Computed values

[PBEsol on HSE06 geometries] rock-salt MgO, nearest-neighbor V(Mg)–N(O) pair, charge -2, spin 1/2, about C4v symmetry, nucleus: Mg with 5 O at 2.05 to 2.18 Å and 1 N at 2.09 Å, 2.09 Å from the atom with the most spin, mean of 4 alike: magnesium-25 quadrupole coupling constant eQV_zz/h = -6.04 MHz, net spin within the atom's Voronoi cell = -0.001 electrons